Simulation summary

When Pb4SnSe2Te3 in R-3m (+0.75% (0001) biaxial strain) is calculated with DFT-HSE06, the strain normal to the (0001) plane is -0.764 %.

When PdNiSn4 in P4/mmm is calculated with DFT-r2SCAN, the energy of formation is -0.23 eV per atom.

We ran DFT-PBEsol on Co4InNi in P-6m2 and found that its bulk modulus is 179 GPa.

We ran DFT-HSE06 on BaPd2O4 in P21/m (remark: doubtful: two programs disagree under PBEsol) and found that its energy of formation is -1.14 eV per atom.

When Co2BiAsS2 in P21 (using the Ir2BiAsS2 cell parameters) is calculated with DFT-HSE06, the mean electron mass is 1.62 electron masses.

When VSn2PtS8 in P2/m (-3.6% uniaxial strain along [100]) is calculated with rev-vdW-DF2, the volume is 20.3 Å³ per atom.

We ran DFT-HSE06 on UGeS in I4/mmm and found that its calculated band gap is 0.00 eV.

When CoFe in C2/m is calculated with DFT-PBEsol, the mean distance from the Co site to its 12 nearest neighbours is 2.407 Å.

When CuAuAgSn2 in P3m1 is calculated with PET-OMat-S (machine-learned potential), the lowest optical phonon at the zone centre (negative if imaginary) is 29.36 cm⁻¹.

We ran PET-OMat-S (machine-learned potential) on ZrNbGaC in P-6m2 (remark: without LO-TO splitting) and found that its top optical phonon is 608 cm⁻¹.

When Zr2SnS2Se4 in P3m1 is calculated with DFT-HSE06, the calculated smallest direct gap is 1.671 eV.

When Ir5CoAl4 in P4/mmm (+0.5% biaxial strain in the (001) plane) is calculated with MACE-MPA-0 (machine-learned potential), the energy relative to the unstrained cell is 0.565 meV/atom and the mean in-plane stress, positive in tension is 1.296 GPa.

When Ga4SbBi3 in P-43m is calculated with PET-MAD-S 1.6 (machine-learned potential), the energy of formation is -0.08 eV per atom.

When CuC2N3 in Cmcm (uniaxially strained by +2% along [001], zero transverse strain) is calculated with HSE06+D3, the calculated smallest direct gap is 4.083 eV.

We ran DFT-PBEsol on MoCo2CuAl4 in R-3m and found that its energy of formation is -0.28 eV per atom.

When CrTi2HfN4 in Cmmm (+1% uniaxial deformation along [010]) is calculated with DFT-HSE06, the net moment is 0.25 μB per atom.